DFT results

Compound & System & Method & Remark & Result \\
\hline
reaction CH$_{3}$C(C)CCH$_{3}$* + O* → CH$_{3}$C(C)CCH$_{2}$* + OH* on the Ru(0001) surface & - & harmonic transition-state theory on RPBE//rev-vdW-DF2 & - & log10 of the forward rate constant in s⁻¹ (200 °C, per site at unit coverages) -1.6; log10 of the forward rate constant in s⁻¹ (300 °C, per site at unit coverages) 0.9; log10 of the forward rate constant in s⁻¹ (400 °C, per site at unit coverages) 2.6; log10 of the backward rate constant in s⁻¹ (300 °C, per site at unit coverages) 4.6 \\
surface reaction CH$_{4}$_ads → CH$_{3}$_ads + H_ads on Ir(111) with 7.8 × 10¹⁴ cm⁻² of preadsorbed CH & 1.03 nm² cell & harmonic transition-state theory on rev-vdW-DF2 & this method missed its lab check on clean surfaces' barriers & log10 of the forward rate constant in s⁻¹ (200 °C) -0.1; log10 of the forward rate constant in s⁻¹ (300 °C) 1.7; log10 of the forward rate constant in s⁻¹ (400 °C) 2.9; log10 of the backward rate constant in s⁻¹ (300 °C, per site at unit coverages) 6.6; log10 of the reaction probability per collision from the gas (300 °C, if the layer doesn't block it) -9.6 \\
the reaction SiF2N(CH3)2* → SiFN(CH3)2* + F* on Si-terminated TaSi2(10-12) & - & harmonic transition-state theory on RPBE//rev-vdW-DF2 & - & log10 of the forward rate constant in s⁻¹ (200 °C) 0.9; log10 of the forward rate constant in s⁻¹ (300 °C) 3.0; log10 of the forward rate constant in s⁻¹ (400 °C) 4.5; log10 of the backward rate constant in s⁻¹ (300 °C, per site at unit coverages) 7.9 \\
reaction Ti(N(CH3)2)3(Cp)* + H* → Ti(N(CH3)2)3* + CpH* on Al-terminated Al3Ti(110) & - & harmonic transition-state theory on RPBE//rev-vdW-DF2 & only an estimate, as no saddle converged & log10 of the forward rate constant in s⁻¹ (200 °C, per site at unit coverages) -8.8; log10 of the forward rate constant in s⁻¹ (300 °C, per site at unit coverages) -5.0; log10 of the forward rate constant in s⁻¹ (400 °C, per site at unit coverages) -2.4; log10 of the backward rate constant in s⁻¹ (300 °C, per site at unit coverages) -9.9 \\
loss of one Cl atom from adsorbed AlCl4 to the surface, forming AlCl3* and Cl*, on Al-terminated CuAl2(001) (θ phase) & - & harmonic transition-state theory on optB88-vdW//rev-vdW-DF2 & the same calculation in rev-vdW-DF2 missed its lab check on barriers & log10 of the forward rate constant in s⁻¹ (200 °C) 10.5; log10 of the forward rate constant in s⁻¹ (300 °C) 10.9; log10 of the forward rate constant in s⁻¹ (400 °C) 11.2; log10 of the backward rate constant in s⁻¹ (300 °C, per site at unit coverages) 9.4 \\
RuCl(CO)* dissociation to RuCl* and CO* on the Al-terminated RuAl(100) surface at a precoverage of 5.6 I nm⁻² & 1.07 nm² cell & harmonic transition-state theory on RPBE//rev-vdW-DF2 & the barrier may be too high, as the path starts above the reactants' lowest state; the saddle has no imaginary mode on a rigid slab; the surface itself rearranges & log10 of the forward rate constant in s⁻¹ (200 °C) -5.3; log10 of the forward rate constant in s⁻¹ (300 °C) -2.1; log10 of the forward rate constant in s⁻¹ (400 °C) 0.2 \\
dissociation of adsorbed SiH$_{4}$ into adsorbed SiH$_{3}$ and H on O-precovered Mo(110) (10.7 O atoms per nm²) & 1.12 nm² cell & harmonic transition-state theory on optB88-vdW//rev-vdW-DF2 & the same calculation in rev-vdW-DF2 missed its lab check on clean surfaces' barriers; an adsorbed state may be short-lived; it may split as it lands; the layer has a lower arrangement that the search missed & log10 of the forward rate constant in s⁻¹ (200 °C) 7.0; log10 of the forward rate constant in s⁻¹ (300 °C) 7.9; log10 of the forward rate constant in s⁻¹ (400 °C) 8.6 \\
reaction Al(EtCp)Cl* → Al(EtCp)* + Cl* on Al/Ir-terminated IrAl(110) & - & harmonic transition-state theory on optB88-vdW//rev-vdW-DF2 & the same calculation in rev-vdW-DF2 missed its lab check on barriers & log10 of the forward rate constant in s⁻¹ (200 °C) -0.5; log10 of the forward rate constant in s⁻¹ (300 °C) 1.7; log10 of the forward rate constant in s⁻¹ (400 °C) 3.2; log10 of the backward rate constant in s⁻¹ (300 °C, per site at unit coverages) 4.8 \\
the reaction SiHF2* → SiF2* + H* on Ni-terminated δ-Ni2Si(100) (axes b < a < c) & - & harmonic transition-state theory on r²SCAN+rVV10//rev-vdW-DF2 & the same calculation in rev-vdW-DF2 missed its lab check on barriers & log10 of the forward rate constant in s⁻¹ (200 °C) 9.9; log10 of the forward rate constant in s⁻¹ (300 °C) 10.6; log10 of the forward rate constant in s⁻¹ (400 °C) 11.1 \\
dissociation of adsorbed BH$_{2}$OC(CH$_{3}$)(CHC(CH$_{3}$)(O)) into adsorbed BHOC(CH$_{3}$)(CHC(CH$_{3}$)(O)) and an adsorbed H atom on the (111) surface of Ni & - & harmonic transition-state theory on RPBE//rev-vdW-DF2 & the reactant is unbound in this method, so this means little & log10 of the forward rate constant in s⁻¹ (200 °C) 13.0; log10 of the forward rate constant in s⁻¹ (300 °C) 13.1; log10 of the forward rate constant in s⁻¹ (400 °C) 13.1 \\
CH$_{3}$* → CH$_{2}$* + H* on the Si-terminated NbSi$_{2}$(10$\bar{1}$2) surface & - & harmonic transition-state theory on optB88-vdW//rev-vdW-DF2 & the same calculation in rev-vdW-DF2 missed its lab check on barriers; the barrier may be too low, as DFT didn't follow the whole path & log10 of the forward rate constant in s⁻¹ (200 °C) 4.1; log10 of the forward rate constant in s⁻¹ (300 °C) 5.6; log10 of the forward rate constant in s⁻¹ (400 °C) 6.7; log10 of the backward rate constant in s⁻¹ (300 °C, per site at unit coverages) 6.0 \\
MoOBr$_{4}$* → MoBr$_{4}$* + O* on the Si-terminated Mo$_{3}$Si(110) surface & - & harmonic transition-state theory on RPBE//rev-vdW-DF2 & - & log10 of the forward rate constant in s⁻¹ (200 °C) 7.9; log10 of the forward rate constant in s⁻¹ (300 °C) 8.8; log10 of the forward rate constant in s⁻¹ (400 °C) 9.4; log10 of the backward rate constant in s⁻¹ (300 °C, per site at unit coverages) 6.9; log10 of the reaction probability per collision from the gas (300 °C) 0.0 \\
dissociation of adsorbed CH$_{3}$CH$_{2}$CH$_{2}$CH into adsorbed CH$_{3}$CH$_{2}$CH$_{2}$C and H on the N/Ti-terminated TiN(100) surface & - & harmonic transition-state theory on optB88-vdW//rev-vdW-DF2 & the same calculation in rev-vdW-DF2 missed its lab check on barriers & log10 of the forward rate constant in s⁻¹ (200 °C) 1.6; log10 of the forward rate constant in s⁻¹ (300 °C) 3.6; log10 of the forward rate constant in s⁻¹ (400 °C) 5.0; log10 of the backward rate constant in s⁻¹ (300 °C, per site at unit coverages) 8.7 \\
conversion of surface-bound SiClN(C(CH$_{3}$)(NCH(CH$_{3}$)$_{2}$))(CH(CH$_{3}$)$_{2}$) to surface-bound SiN(C(CH$_{3}$)(NCH(CH$_{3}$)$_{2}$))(CH(CH$_{3}$)$_{2}$) plus one chlorine adatom on the nickel/silicon-terminated (111) face of NiSi & - & harmonic transition-state theory on r²SCAN+rVV10//rev-vdW-DF2 & the same calculation in rev-vdW-DF2 missed its lab check on barriers; the surface itself rearranges & log10 of the forward rate constant in s⁻¹ (200 °C) 9.8; log10 of the forward rate constant in s⁻¹ (300 °C) 10.4; log10 of the forward rate constant in s⁻¹ (400 °C) 10.8 \\
surface reaction SiHOC(CH$_{3}$)(CHC(CH$_{3}$)(O))_ads → acac_ads + SiH_ads on Rh(211) & acac: acetylacetonate & harmonic transition-state theory on RPBE//rev-vdW-DF2 & a bond is so stretched that an adsorbate may be little more than its pieces & log10 of the forward rate constant in s⁻¹ (200 °C) 11.8; log10 of the forward rate constant in s⁻¹ (300 °C) 12.0; log10 of the forward rate constant in s⁻¹ (400 °C) 12.1 \\
N$_{2}$* → 2 N* on Si-terminated PtSi(011) (b < a < c setting) & - & harmonic transition-state theory on optB88-vdW//rev-vdW-DF2 & the same calculation in rev-vdW-DF2 missed its lab check on barriers; a structure isn't fully relaxed; the surface itself rearranges; a much lower path may exist & log10 of the forward rate constant in s⁻¹ (200 °C) -23.5; log10 of the forward rate constant in s⁻¹ (300 °C) -17.7; log10 of the forward rate constant in s⁻¹ (400 °C) -13.7; log10 of the reaction probability per collision from the gas (300 °C) -29.7 \\